| Crystal | Symmetry | Theory | Modulus of volume elasticity [GPa] |
|---|---|---|---|
| SrNiF6 | R-3m | r2SCAN+U | 66 |